Simulation summary

crystal & symmetry & system & functional & remark & energy relative to the Imm2 order [meV/atom] \\
\hline
Cd$_{2}$HgMg$_{2}$S$_{4}$Se & C2 & ordered C2 structure with 50% unlike-atom pairs & DFT-PBEsol & - & 4.268 \\
SnPb2STe2 & C2/c & - & MS1 & doubtful: it includes the strain energy of another functional's geometry & 0.766 \\
HfNbCrN$_{3}$ & C2/m & - & DFT-HSE06 & not the ground state; doubtful: it includes the strain energy of another functional's geometry & -25.43 \\
Sn3SSeTe & C2, #5 & C2 site ordering, fraction of unlike pairs = 71% & optB88-vdW & - & -3.201 \\
Hg3S2Te & Cm & - & AM05 & doubtful: it includes the strain energy of another functional's geometry & 0.035 \\
PbSnMgTe$_{3}$ & C2/m & ordered C2 structure with 57% unlike-atom pairs & MACE-MPA-0 (machine-learned potential) & doubtful: a label or description may not fit the structure that was computed & -5.316 \\
Ti$_{3}$Pt$_{2}$NiSi$_{3}$ & Cm & - & revTPSS & doubtful: it includes the strain energy of another functional's geometry & 2.167 \\
Cd$_{2}$SnZn$_{2}$Te$_{5}$ & Cm & ordered Cm structure with 53% unlike-atom pairs & rev-vdW-DF2 & doubtful: it includes the strain energy of another functional's geometry & -4.022 \\
LiGe2P3 & Cc & - & MS2 & doubtful: it includes the strain energy of another functional's geometry & -3.085 \\
BiSb$_{3}$Te$_{6}$ & C2/m & ordered C2/m structure with 47% unlike-atom pairs & DFT-r2SCAN & doubtful: it includes the strain energy of another functional's geometry & 5.282 \\
BaSrZr$_{2}$O$_{6}$ & Pmma & ordered Pmma structure with 67% unlike-atom pairs & DFT (LDA) & doubtful: it includes the strain energy of another functional's geometry & 3.549 \\
NbVN$_{2}$ & Fdd2 & - & WC & doubtful: it includes the strain energy of another functional's geometry & 6.613 \\
W$_{2}$SSe$_{3}$ & P3m1 & - & DFT (LDA) & doubtful: it includes the strain energy of another functional's geometry & 5.439 \\
SbAs & C2/c & - & DFT (LDA) & doubtful: it includes the strain energy of another functional's geometry & 44.06 \\
Li$_{3}$Y$_{3}$Pd$_{2}$PtSi$_{3}$ & Cc & - & LC-ωPBE & doubtful: it includes the strain energy of another functional's geometry & 0.074 \\
Nb2W2CN2 & C2 & C2 order & HSEsol & doubtful: it includes the strain energy of another functional's geometry & -12.39 \\
MgHg$_{2}$S$_{3}$ & Cm & - & DFT (LDA) & doubtful: it includes the strain energy of another functional's geometry & 1.574 \\
CsRbNa$_{2}$SeS & Pm & - & DFT-PBEsol & doubtful: it relaxed to a cell whose proportions differ from the given one's by over 8% & -0.858 \\
KNaCu$_{2}$S$_{2}$ & Cm & ordered Cm structure with 64% unlike-atom pairs & PET-OMat-S (machine-learned potential) & - & -0.035 \\
Li$_{2}$GeTe$_{3}$ & Cm & Cm configuration & DFT-HSE06 & doubtful: it includes the strain energy of another functional's geometry & 103.0 \\
LaYAl$_{2}$O$_{6}$ & Pmma & ordered Pmma structure with 33% unlike-atom pairs & DFT-r2SCAN & - & -0.525 \\
ZrTi2Pd5 & P4mm & - & DFT-HSE06 & doubtful: it includes the strain energy of another functional's geometry & 11.23 \\
Ge$_{2}$SnSSe$_{2}$ & C2 & ordered C2 structure with 50% unlike-atom pairs & DFT-HSE06 & doubtful: it includes the strain energy of another functional's geometry & -2.848 \\
Cd$_{3}$S$_{2}$Te & Cc & - & DFT (LDA) & doubtful: it includes the strain energy of another functional's geometry & -1.230 \\